First-principles data

crystal	case	theory	remark	distance from the vacancy to the nearest Zr atom after relaxation [Å]	distance from the vacancy to the nearest O atom after relaxation [Å]	distance from the vacancy to the nearest Ir atom after relaxation [Å]	distance from the vacancy to the nearest Hf atom after relaxation [Å]
shorted Hf0.5Zr0.5O2-based FeCAP (Pca21 phase, (111) orientation) with Ir(111) electrodes	6 cation planes thick, ordered alloy, fcc Ir strained to fit the film, abrupt single-domain model, polarization counted from cubic fluorite, polarized from bottom to top, with one O vacancy just above cation plane 5 from the bottom (by its place in the cubic fluorite), on a site that is threefold in the bulk, one per 45 Å², neutral cell	r2SCAN+rVV10	not checked against measurements; the vacancy moved to another sort of site, and these values are for that one	2.35	2.16	2.24	2.03